[r2SCAN+SOC] La3Zn2(110) (space group I4/mmm), film 7.9 angstroms in thickness (remark: doubtful): density of states within about 0.2 eV of the Fermi level = 0.825 states/eV per atom
[vdW-DF3-opt1] PdZn5 (space group Amm2), (010) surface, 8.4 Å film: density of states within about 0.2 eV of the Fermi level = 0.317 states/eV per atom
[r2SCAN] SrMgLaIn(110) (space group P4mm), film 8.4 angstroms in thickness: density of states within about 0.2 eV of the Fermi level = 0.812 states/eV per atom
[HSE06] RuH(110) (space group Fm-3m), film 9.8 angstroms in thickness: density of states within about 0.2 eV of the Fermi level = 0.568 states/eV per atom